First-principles data

Compound  Space group  System  Method  Remark  Isotropic component of the aluminum-27 hyperfine interaction [MHz]  ²⁷Al anisotropic hyperfine constant b (A∥ = a + 2b) [MHz]
α-Al2O3  R-3c  oxygen divacancy (VO–VO), charge +1, spin 1/2, about Ci symmetry, nucleus: Al with 5 O at 1.84 to 1.95 Å, with the most spin, mean of 2 alike  r²SCAN on HSE06 geometries  the isotropic part lacks core polarization  149  11.8
wurtzite AlN  P63mc  N on Al's site, charge -1, spin 1/2, about Cs symmetry, nucleus: Al with 4 N at 1.87 to 1.95 Å, 2.33 Å from the atom with the most spin, mean of 2 alike  DD-PBE0 on HSE06 geometries  the isotropic part lacks core polarization  12.4  1.73